Calculated properties

the gas-phase reaction of Co(CO)₂(NO) with NH₃ giving the oxidative-addition product CoH(NH₂)(CO)₂(NO) was studied in ωB97M-V//ωB97X-D3(BJ) (remark: spin-contaminated), where its Eckart tunneling coefficient of the highest-lying transition state at 100 °C equals 1.3, its Eckart tunneling coefficient of the highest-lying transition state at 200 °C equals 1.2, its Eckart tunneling coefficient of the highest-lying transition state at 300 °C equals 1.1 and its Eckart tunneling coefficient of the highest-lying transition state at 400 °C equals 1.1.

the TS for the gas-phase reaction of MoOCl₄ with Si(NH₂)(OSiH₃)₃ to give MoO(NH₂)Cl₃ and SiCl(OSiH₃)₃ (singlet path; second reactant: a molecular model of an amino group on oxide; surface modeled: silicon oxynitride) was studied in ωB97X-D3(BJ), where its d(Mo–Cl) of the breaking bond equals 2.64 Å, its Mayer bond order (MBO) of the Mo–Cl bond being broken equals 0.52, its d(Si–N) of the breaking bond equals 1.92 Å, its Mayer bond order (MBO) of the Si–N bond being broken equals 0.85, its Mo-N distance (forming bond) equals 2.14 Å and its Mayer's bond order for the nascent molybdenum-nitrogen bond equals 0.68.

interstitially incorporated Na in amorphous TaN (relaxed from the largest voids, site-averaged) was studied in RPBE on r2SCAN geometries (remark: the same calculation in r2SCAN missed its lab check; a learned potential made the glass; single hops understate the barrier to diffusion), where its activation energy of the lowest-barrier elementary jump equals 1.92 eV and its E_sol at the TS of the minimum-barrier hop (vs. bulk Na) equals 2.81 eV.

C on Ge's site next to interstitial H in diamond-cubic Ge (space group Fd-3m) (at the measured lattice, charge -1) was studied in DFT-r2SCAN, where its mean Bader charge on 3 Ge atoms at 2.1 Å from the defect centre equals 0.36 e, its mean Bader charge on 4 Ge atoms at 3.2 Å from the defect centre equals -0.02 e, its mean Bader charge on 3 Ge atoms at 3.8 Å from the defect centre equals -0.01 e, its mean Bader charge on 4 Ge atoms at 4.0 Å from the defect centre equals 0.00 e, its mean Bader charge on 3 Ge atoms at 4.9 Å from the defect centre equals -0.02 e and its Q_Ge (Bader, single atom at r = 5.3 Å from the defect centre) equals -0.01 e.

The reaction [C6H17N2Si]* + Mo(CO)6 → [C6H17N2Si]Mo(CO)5* + CO at a full inhibitor layer of bis(dimethylamino)dimethylsilane (bound by SiMe2(NMe2)2 → SiC6H17N2* + ½ H2; 2.0 per nm²) on clean Mo(110) surface (A = 1.54 nm², P = 10 Pa) was studied in transition-state theory on rev-vdW-DF2//r2SCAN+rVV10 (remark: not checked against measurements; an unconfirmed saddle; other bonds change too; with estimated vibrations), where its base-10 logarithm of the unimolecular rate constant from the adsorbed state in s⁻¹ at 250 °C equals -9.0.

The etch step (*Si)GeHCl2 + HF(g) → *SiH + GeHCl2F(g) (HF breaking the last Ge-Si back bond) on (111) surface of silicon with every outermost atom terminated by a single hydrogen atom (cell area 1.15 nm²) was studied in HSE06-D3(BJ)//r2SCAN+rVV10 (remark: its k-points omit Γ, so the gap may be too wide), where its position of the slab's lowest empty electronic level after the step and loss of any gaseous product (vacuum level set to zero) equals -3.46 eV.

The (111) CTB in cubic platinum (Pt) (space group Fm3̄m) (3% compressive strain normal to the plane, including the work done against the constant normal stress) was studied in DFT-r2SCAN (remark: not checked against measurements), where its fault energy per unit area equals 212 mJ/m².

Within r2SCAN+rVV10, a (110) superlattice of rock-salt MgO and BeO (3 and 1 cation planes in turn, stress-free, space group Pm, pseudocubic axes a ≤ b) (remark: this method missed its lab check) is found to have a soft-mode wavenumber along a of 438 cm^-1, a soft-mode wavenumber along b of 438 cm^-1, an ω_soft (E ∥ c) of 310 cm^-1, a soft-mode fraction of the ionic dielectric tensor component ε_ion,aa of 0.21, a ratio of the soft-mode dielectric strength to the ionic permittivity along b of 0.21 and a c-axis soft-mode contribution normalized to the c-axis ionic dielectric constant of 0.13.